DFT results

HSE06 run on alpha-quartz SiO2 (space group P3221), C on Si's site next to Zr on Si's site, in its lowest form at each charge (remark: not checked against measurements) finished: change in defect formation energy at -1.5% volumetric strain under hydrostatic deformation, charge state 0 = -20 meV, change in defect formation energy at +1.5% volumetric strain under hydrostatic deformation, charge state 0 = 20 meV, change in defect formation energy at -2% biaxial strain in the (001) plane for charge state 0 = -30 meV, ΔE_form (-1% strain, uniaxial stress ∥ [100], q = 0, most stable orientation) = -82 meV, ΔE_form (+1% strain, uniaxial stress ∥ [100], q = 0, most stable orientation) = -41 meV
HSE06 run on m-hafnia, fluorine–indium complex (F_O–In_Hf), charge -1, spin 1/2, on the O site with 3 Hf at a mean 2.08 Å, about C1 symmetry, nucleus: O with 3 Hf at 2.11 to 2.20 Å and 1 In at 2.29 Å, 2.29 Å from the atom with the most spin (remark: this charge is never the stable one) finished: oxygen-17 hyperfine interaction tensor eigenvalue closest to zero = -41.0 MHz, ¹⁷O HFC principal value Aii (second largest in magnitude) = -41.3 MHz, principal component of A(¹⁷O) with the largest absolute value = -50.6 MHz, core correction A1c to the ¹⁷O Fermi-contact hyperfine coupling = 1.56 MHz